When hexagonal In5Sb (#191) is calculated with r2SCAN+rVV10, the calculated density is 7.23 g/cm³, the cohesive energy is 2.66 eV atom⁻¹ and the electronic DOS g(EF) is 0.554 per eV per atom.

When rhombohedral Ca4SiO6 (#167) is calculated with r2SCAN meta-GGA, the calculated density is 3.62 g/cm³, the E_compound − E_competing phases is 164 meV/atom and the cohesive energy is 5.85 eV atom⁻¹.

We ran r2SCAN meta-GGA on tetragonal RhIr2PtAl4 (#123) and found that its calculated density is 12.06 g/cm³, its E_compound − E_competing phases is 54 meV/atom, its cohesive energy is 6.00 eV atom⁻¹ and its electronic DOS g(EF) is 0.31 per eV per atom.

When orthorhombic Lu2Au (#62) is calculated with r2SCAN meta-GGA, the calculated density is 12.51 g/cm³, the E_compound − E_competing phases is -86 meV/atom, the cohesive energy is 4.74 eV atom⁻¹ and the electronic DOS g(EF) is 0.53 per eV per atom.

We ran r2SCAN meta-GGA on B2CN (P-4m2) and found that its calculated density is 3.15 g/cm³, its E_compound − E_competing phases is 325 meV/atom, its cohesive energy is 6.60 eV atom⁻¹ and its electronic DOS g(EF) is 0.14 per eV per atom.

We ran r2SCAN+rVV10 on Pr2Rh3Ir3B4 (P6/mmm) and found that its calculated density is 12.32 g/cm³, its E_compound − E_competing phases is 33 meV/atom and its electronic DOS g(EF) is 0.45 per eV per atom.

We ran r2SCAN meta-GGA on HfNiP (Pnma) and found that its calculated density is 10.84 g/cm³, its E_compound − E_competing phases is 47 meV/atom, its cohesive energy is 5.91 eV atom⁻¹ and its electronic DOS g(EF) is 0.44 per eV per atom.

We ran rev-vdW-DF2 on triclinic Lu(NO2)Cl2 (#2) and found that its calculated density is 4.02 g/cm³ and its E_compound − E_competing phases is 111 meV/atom.

When NaSnN (P63mc) is calculated with optB86b-vdW, the calculated density is 4.92 g/cm³ and the E_compound − E_competing phases is -1 meV/atom.

We ran r2SCAN meta-GGA on orthorhombic PbLuCuSe3 (#63) and found that its calculated density is 8.02 g/cm³, its E_compound − E_competing phases is -1 meV/atom and its cohesive energy is 4.24 eV atom⁻¹. In experiments on PbLuCuSe3 (orthorhombic), the density is 8.09 g/cm³ (calculated from X-ray cell).

We ran r2SCAN meta-GGA on ThHfO4 (C2/c) and found that its calculated density is 9.68 g/cm³, its E_compound − E_competing phases is 52 meV/atom and its cohesive energy is 7.89 eV atom⁻¹.

We ran r2SCAN meta-GGA on La2GeMoO8 (I-4) and found that its calculated density is 5.82 g/cm³, its E_compound − E_competing phases is -17 meV/atom and its cohesive energy is 6.21 eV atom⁻¹.

We ran r2SCAN+rVV10 on hexagonal Li2ScAgB4 (#187) and found that its calculated density is 3.91 g/cm³, its E_compound − E_competing phases is 60 meV/atom, its cohesive energy is 4.89 eV atom⁻¹ and its electronic DOS g(EF) is 0.22 per eV per atom.

We ran r2SCAN meta-GGA on orthorhombic Nb2B (#63) and found that its calculated density is 7.96 g/cm³, its E_compound − E_competing phases is 49 meV/atom, its cohesive energy is 6.90 eV atom⁻¹ and its electronic DOS g(EF) is 0.60 per eV per atom.

When tetragonal HfIrSn4 (#125) is calculated with r2SCAN meta-GGA, the calculated density is 10.64 g/cm³, the E_compound − E_competing phases is 222 meV/atom, the cohesive energy is 4.60 eV atom⁻¹ and the electronic DOS g(EF) is 0.57 per eV per atom.

We ran r2SCAN meta-GGA on monoclinic Cu2GeS3 and found that its calculated density is 4.48 g/cm³, its E_compound − E_competing phases is 9 meV/atom and its cohesive energy is 3.83 eV atom⁻¹. Experiment gives it a density of 4.36 g/cm³.

We ran r2SCAN meta-GGA on cubic TiWTc2 (#225) and found that its calculated density is 11.91 g/cm³, its E_compound − E_competing phases is -130 meV/atom, its cohesive energy is 6.75 eV atom⁻¹ and its electronic DOS g(EF) is 0.26 per eV per atom.

When tetragonal ordered CuBr0.5Cl0.5 (#115) is calculated with r2SCAN+D4, the calculated density is 4.90 g/cm³ and the E_compound − E_competing phases is 56 meV/atom.

We ran r2SCAN meta-GGA on orthorhombic EuBN (#63) and found that its calculated density is 7.38 g/cm³, its E_compound − E_competing phases is 18 meV/atom, its cohesive energy is 5.47 eV atom⁻¹ and its electronic DOS g(EF) is 0.56 per eV per atom.

We ran r2SCAN+rVV10 on orthorhombic Li3SbS4 (#31) and found that its calculated density is 2.61 g/cm³, its E_compound − E_competing phases is -22 meV/atom and its cohesive energy is 3.48 eV atom⁻¹.

We ran DFT (PBEsol) on cubic CaZrPt (#216) and found that its calculated density is 7.56 g/cm³ and its electronic DOS g(EF) is 1.05 per eV per atom.

When rhombohedral In3PTe2 (#160) is calculated with r2SCAN meta-GGA, the calculated density is 5.22 g/cm³, the E_compound − E_competing phases is 26 meV/atom and the cohesive energy is 2.94 eV atom⁻¹.

We ran r2SCAN meta-GGA on ThPtP (P-6m2) and found that its calculated density is 12.40 g/cm³, its E_compound − E_competing phases is -43 meV/atom, its cohesive energy is 6.48 eV atom⁻¹ and its electronic DOS g(EF) is 0.68 per eV per atom.

We ran r2SCAN+rVV10 on cubic PaPdBi (#216) and found that its calculated density is 12.05 g/cm³, its E_compound − E_competing phases is 110 meV/atom, its cohesive energy is 5.03 eV atom⁻¹ and its electronic DOS g(EF) is 0.60 per eV per atom.